clean (111) surface of copper, reaction TiI4 → TiI3* + I* at a full inhibitor layer of aniline (bound by aniline → C6H6N* + ½ H2; 5.4 per nm²), less one molecule per cell,, A = 1.48 nm², P = 10 Pa by transition-state theory on rev-vdW-DF2//r²SCAN+rVV10 (remark: not checked against measurements; with estimated vibrations) → Arrhenius activation energy of the reaction from the adsorbed state (400 °C) 0.94 eV, log10 of the rate constant of the reaction from the adsorbed state in s⁻¹ (400 °C) 6.1, log10 of the reverse rate constant in s⁻¹ (400 °C) 6.5, log10 of the forward rate per site in s⁻¹, ignoring the reverse reaction (400 °C) -5.1
bare amorphous Al2O3, reaction Ru(dmbd)(CO)3 → Ru(dmbd)(CO)2* + CO (Ru(dmbd)(CO)3 = tricarbonyl(2,3-dimethylbutadiene)ruthenium), 1.11 nm² cell, gas at 10 Pa by transition-state theory on optB88-vdW//r²SCAN+rVV10 (remark: not checked against measurements; one patch of a glass that a learned potential made) → Arrhenius activation energy of desorption of the gaseous product (250 °C) 0.31 eV, log10 of the rate constant of desorption of the gaseous product in s⁻¹ (250 °C) 12.6
TiN(111), with a full layer of O in the places of the next N, and H on one O in three, carrying the product of O-H* + Ru(EtCp)2 → O-Ru(EtCp)* + EtCpH, reaction Ru(EtCp)* + H2 → RuH(EtCp)* + H* (with that H on an atom that held the fragment), 0.93 nm² cell by r²SCAN+rVV10 (remark: not checked against measurements; the precursor's own reaction is doubtful; the reference surface relaxed to a lower form) → activation barrier (from the adsorbed state) 0.56 eV, transition-state energy (relative to the separated reactants) 0.46 eV, reaction energy (from the separated reactants to the adsorbed products) 0.32 eV
clean (0001) surface of cobalt, reaction C2H5O* + H2O → EtOH + OH* at a full inhibitor layer of ethanol (bound by EtOH → C2H5O* + ½ H2; 5.4 per nm²), surface cell area 1.47 nm² by RPBE//r²SCAN+rVV10 (remark: r2SCAN+rVV10 missed its lab check on layers' densities and losses) → reaction energy (from the separated reactants to the adsorbed products) 0.71 eV, reaction energy (from the separated reactants to the separated products) 0.00 eV, desorption energy of the gaseous product -0.71 eV
OH-terminated amorphous HfO2 (6.7 OH nm⁻²), reaction O-H* + HfCp(NMe2)3 → O-Hf(C5H5)(NMe2)2* + HNMe2 (HfCp(NMe2)3 = (cyclopentadienyl)tris(dimethylamido)hafnium) at a full inhibitor layer of trimethoxy(phenyl)silane (bound by SiPh(OMe)3 + H* → SiC8H11O2* + CH4O; 2.5 per nm²), surface cell area 1.19 nm² by rev-vdW-DF2//r²SCAN+rVV10 (remark: not checked against measurements; a structure isn't fully relaxed; from a constrained structure, not a true saddle; one patch of a glass that a learned potential made) → transition-state energy (relative to the separated reactants) 5.50 eV, activation barrier (from the adsorbed state) 6.23 eV, shift of the transition-state energy by the inhibitor (inhibited less uninhibited surface, each at its best site) 6.91 eV
clean (111) surface of platinum, reaction [C4H7O]* + Ru(tmm)(CO)3 → [C4H7O]Ru(tmm)(CO)2* + CO (Ru(tmm)(CO)3 = tricarbonyl(trimethylenemethane)ruthenium) at a full inhibitor layer of butanal (bound by butanal → C4H7O* + ½ H2; 5.4 per nm²), surface cell area 1.67 nm² by r²SCAN+rVV10 (remark: not checked against measurements; from a constrained structure, not a true saddle; the reference layer relaxed to a lower form) → transition-state energy (relative to the separated reactants) 3.80 eV, activation barrier (from the adsorbed state) 4.20 eV
amorphous SiO2 with 4.1 OH per nm², reaction O-H* + RuCpEt(CO)2 → O-Ru(C5H5)(CO)2* + C2H6 (RuCpEt(CO)2 = dicarbonyl(cyclopentadienyl)(ethyl)ruthenium) at a full inhibitor layer of bis(dimethylamino)dimethylsilane (bound by SiMe2(NMe2)2 + H* → SiC4H12N* + C2H7N; 2.1 per nm²), 1.45 nm² cell, gas at 10 Pa by transition-state theory on rev-vdW-DF2//r²SCAN+rVV10 (remark: not checked against measurements; a structure isn't fully relaxed; from a constrained structure, not a true saddle; one patch of a glass that a learned potential made; the final products' energy is unknown; the slab has a lower form; with estimated vibrations) → log10 of the net rate per site in s⁻¹, ignoring competing reactions (150 °C) -37.1, log10 of the net rate per site in s⁻¹, ignoring competing reactions (250 °C) -30.2, log10 of the net rate per site in s⁻¹, ignoring competing reactions (350 °C) -25.6
clean (10-10) surface of ruthenium, reaction Ru(EtCp)2 → C14H17Ru* + H* (by C-H scission; Ru(EtCp)2 = bis(ethylcyclopentadienyl)ruthenium), A = 0.92 nm², P = 10 Pa by transition-state theory on r²SCAN+rVV10 (remark: this method missed its lab check on sticking probabilities; assumes that the H is carried off; crowded by its periodic images; its electronic state is in doubt; r2SCAN+rVV10's magnetism here may be an artefact; the adsorbed molecule has a nearly broken bond) → log10 of the net rate per site in s⁻¹, ignoring competing reactions (150 °C) 4.2, log10 of the net rate per site in s⁻¹, ignoring competing reactions (250 °C) 4.1, log10 of the net rate per site in s⁻¹, ignoring competing reactions (350 °C) 4.1, log10 of the net rate per site in s⁻¹, ignoring competing reactions (450 °C) 4.1
Mo(110), with half a layer of O in threefold hollows (2×1), reaction MoCl5 → MoCl4* + Cl* at a full inhibitor layer of aniline (bound by aniline → C6H6N* + ½ H2; 3.9 per nm²), less one molecule per cell,, 1.82 nm² cell by optB88-vdW//r²SCAN+rVV10 (remark: not checked against measurements) → reaction energy (from the separated reactants to the adsorbed products) -1.69 eV
clean c-TaN(100), distorted, reaction [C2H5O]* + Hf(NMe2)4 → NMe2* + [C2H5O]Hf(NMe2)3 (Hf(NMe2)4 = tetrakis(dimethylamido)hafnium) at a full inhibitor layer of ethanol (bound by EtOH → C2H5O* + ½ H2; 7.8 per nm²), A = 1.54 nm², P = 10 Pa by transition-state theory on r²SCAN+rVV10 (remark: not checked against measurements; a structure isn't fully relaxed; a surface atom is drawn up, over an unknown barrier; from a constrained structure, not a true saddle; its electronic state is in doubt; the final products' energy is unknown; the ideal slab's distortion is peculiar to this cell; with estimated vibrations) → log10 of the net rate per site in s⁻¹, ignoring competing reactions (150 °C) -49.7, log10 of the net rate per site in s⁻¹, ignoring competing reactions (250 °C) -41.9, log10 of the net rate per site in s⁻¹, ignoring competing reactions (350 °C) -36.5
hydroxylated monoclinic ZrO2(-111) facet bearing 4.5 bridging OH groups per square nanometer, reaction [C2H5O]* + Ru(tmm)(CO)3 → [C2H5O]Ru(tmm)(CO)2* + CO (Ru(tmm)(CO)3 = tricarbonyl(trimethylenemethane)ruthenium) at a full inhibitor layer of ethanol (bound by EtOH + OH* → C2H5O* + H2O; 4.5 per nm²), A = 1.33 nm², P = 10 Pa by transition-state theory on rev-vdW-DF2//r²SCAN+rVV10 (remark: not checked against measurements; an unconfirmed saddle; with estimated vibrations) → Arrhenius activation energy of the reaction from the adsorbed state (250 °C) 2.32 eV, log10 of the rate constant of the reaction from the adsorbed state in s⁻¹ (250 °C) -9.3, log10 of the reverse rate constant in s⁻¹ (250 °C) 10.5, log10 of the reaction probability per collision (250 °C) -23.9
Mo native oxide, modeled as a-MoO3 with 4.1 OH/nm², reaction Hf(MeCp)2Me2 → C14H19Hf* + H* (by C-H scission; Hf(MeCp)2Me2 = dimethylbis(methylcyclopentadienyl)hafnium), surface cell area 1.46 nm² by rev-vdW-DF2//r²SCAN+rVV10 (remark: not checked against measurements; one patch of a glass that a learned potential made) → reaction energy (from the separated reactants to the adsorbed products) -0.66 eV
Si(100)-(2×1), with one H on each dimer atom, carrying the product of MoOCl4 → MoOCl3* + Cl* (opening one of the surface's Si-Si bonds), reaction MoCl3(μ-O)* + H2 → MoHCl2(μ-O)* + HCl, surface cell area 1.18 nm² by HSE06-D3(BJ)//r²SCAN+rVV10 (remark: not checked against measurements; a lower path may exist; the precursor's own reaction is doubtful) → activation barrier (from the adsorbed state) 1.06 eV, transition-state energy (relative to the separated reactants) 0.98 eV, largest barrier from a minimum on the path itself 1.24 eV
disordered RuO2 layer on Ru(0001), with 3.8 OH per nm² (a model of ruthenium's native oxide), H2O adsorbed on a full inhibitor layer of butanethiol (bound by BuSH + OH* → C4H9S* + H2O; 3.8 per nm²), 1.57 nm² cell by optB88-vdW//r²SCAN+rVV10 (remark: r2SCAN+rVV10 missed its lab check on layers' densities and losses; its electronic state is in doubt; one patch of a glass that a learned potential made) → molecular adsorption energy (negative if bound) -0.77 eV
amorphous Si3N4, surface groups: 4.3 NH2/nm² + 4.3 NH/nm², reaction N-H* + Ru(EtCp)2 → N-Ru(EtCp)* + EtCpH (Ru(EtCp)2 = bis(ethylcyclopentadienyl)ruthenium) at a full inhibitor layer of 1,2-ethanedithiol (bound by ethanedithiol + NH2* → C2H5S2* + NH3; 3.4 per nm²), less one molecule per cell,, surface cell area 1.16 nm² by rev-vdW-DF2//r²SCAN+rVV10 (remark: not checked against measurements; a lower path may exist; an unconfirmed saddle; its edge-sharing tetrahedra may be unusually reactive; one patch of a glass that a learned potential made; the reference layer relaxed to a lower form; the slab has a lower form) → transition-state energy (relative to the separated reactants) 2.16 eV, activation barrier (from the adsorbed state) 2.95 eV, shift of the transition-state energy by the inhibitor (inhibited less uninhibited surface, each at its best site) 0.54 eV
clean (110) surface of tungsten, reaction WF6 → WF5* + F* at a full inhibitor layer of acetic acid (bound by AcOH → C2H3O2* + ½ H2; 7.4 per nm²), A = 1.48 nm², P = 10 Pa by transition-state theory on optB88-vdW//r²SCAN+rVV10 (remark: not checked against measurements; from a constrained structure, not a true saddle; the adsorbed precursor is ionized, so this holds only at about one per cell; the inhibitors move aside, over an unknown barrier; the product can fall back, so it assumes a further step that takes 1 s; the top may be a constrained point on the way into the layer; with estimated vibrations) → log10 of the net rate per site in s⁻¹, ignoring competing reactions (250 °C) -21.2, log10 of the net rate per site in s⁻¹, ignoring competing reactions (400 °C) -16.5, log10 of the net rate per site in s⁻¹, ignoring competing reactions (550 °C) -14.0
OH-terminated hexagonal La2O3(0001) at a coverage of 10.0 OH nm⁻², reaction C4H9S* + H* → BuSH at a full inhibitor layer of butanethiol (bound by BuSH + OH* → C4H9S* + H2O; 5.8 per nm²), surface cell area 1.20 nm² by transition-state theory on ωB97M-V//r²SCAN+rVV10 (remark: r2SCAN+rVV10 missed its lab check on layers' densities and losses; the loss may only thin the layer; the slab has a lower form; the surface has many forms, and lower ones may exist) → log10 of the net rate per site in s⁻¹, ignoring competing reactions (150 °C) -1.7, log10 of the net rate per site in s⁻¹, ignoring competing reactions (250 °C) 2.1, log10 of the net rate per site in s⁻¹, ignoring competing reactions (350 °C) 4.7, log10 of the net rate per site in s⁻¹, ignoring competing reactions (450 °C) 6.4
H-terminated Si0.5Ge0.5(100)-(2×1) (one H per dimer atom), MoCl5 adsorbed, A = 1.22 nm², P = 10 Pa by transition-state theory on HSE06-D3(BJ)//r²SCAN+rVV10 (remark: not checked against measurements; one random arrangement of the alloy) → log10 of the equilibrium fractional coverage by the intact molecule, ignoring reactions (250 °C) -3.1
amorphous Ta2O5 (4.7 OH per nm²) after chemisorption of (ethylcyclopentadienyl)(dimethylpentadienyl)ruthenium as O-Ru(EtCp)* at O-H* sites with release of Hdmpd, reaction Ru(EtCp)* + H2 → RuH* + EtCpH, A = 1.27 nm², P = 10 Pa by transition-state theory on optB88-vdW//r²SCAN+rVV10 (remark: not checked against measurements; a bond of the adsorbed molecule is much longer than in the gas; from a constrained structure, not a true saddle; one patch of a glass that a learned potential made; the precursor's own reaction is doubtful; the slab has a lower form; with estimated vibrations) → log10 of the rate constant of the reaction from the adsorbed state in s⁻¹ (250 °C) 5.2
amorphous WO3 with 4.1 OH per nm² (a model of tungsten's native oxide), reaction [C2H5O]* + MoCl5 → Cl* + [C2H5O]MoCl4 at a full inhibitor layer of ethanol (bound by EtOH + OH* → C2H5O* + H2O; 3.4 per nm²), 1.46 nm² cell by r²SCAN+rVV10 (remark: not checked against measurements; a higher saddle may lie on the way; an unconfirmed saddle; one patch of a glass that a learned potential made) → transition-state energy (relative to the separated reactants) 0.84 eV, activation barrier (from the adsorbed state) 1.93 eV
bare C54-phase TiSi2(001), reaction C4H12NSi* → CH3* + C3H9NSi* at a full inhibitor layer of bis(dimethylamino)dimethylsilane (bound by SiMe2(NMe2)2 → SiC4H12N* + C2H6N*; 1.3 per nm²), surface cell area 1.57 nm² by optB88-vdW//r²SCAN+rVV10 (remark: r2SCAN+rVV10 missed its lab check on layers' densities and losses; the products may lie far above their lowest places; the slab has a lower form) → reaction energy (to the adsorbed products) 0.52 eV
hydroxylated rutile SnO2(110) surface, terminal OH density 4.7 nm⁻² and bridging OH density 4.7 nm⁻², reaction Ru(tmm)(CO)3 → Ru(tmm)(CO)2* + CO (Ru(tmm)(CO)3 = tricarbonyl(trimethylenemethane)ruthenium), A = 1.29 nm², P = 10 Pa by transition-state theory on r²SCAN+rVV10 (remark: this method missed its lab check on sticking probabilities; sensitive to the slab's thickness; with estimated vibrations) → Arrhenius activation energy of the reaction from the adsorbed state (250 °C) 1.64 eV, log10 of the prefactor of the reaction from the adsorbed state in s⁻¹ (250 °C) 13.2, log10 of the rate constant of the reaction from the adsorbed state in s⁻¹ (250 °C) -2.5, log10 of the reverse rate constant in s⁻¹ (250 °C) 8.0, log10 of the reaction probability per collision (250 °C) -15.1
hydroxylated wurtzite ZnO(0001), with 5.6 bridging OH per nm², reaction O-[C3H9Si]* + HfCl4 → O-HfCl3* + [C3H9Si]Cl at a full inhibitor layer of (dimethylamino)trimethylsilane (bound by SiMe3(NMe2) + H* → SiC3H9* + C2H7N; 2.8 per nm²), 1.44 nm² cell by HSE06-D3(BJ)//r²SCAN+rVV10 (remark: not checked against measurements; the polar slab has an unscreened field; the top may be a constrained point on the way into the layer) → transition-state energy (relative to the separated reactants) 0.02 eV